Computed values

According to r2SCAN, cubic Ni4InSb12 in No. 204 has a theoretical density of 7.58 g cm⁻³, a formation energy ΔEcp relative to the most competing phases of 63 meV atom⁻¹, a cohesive energy Ec of 3.12 eV per atom and a total density of states (TDOS) at EF of 0.54 per eV per atom.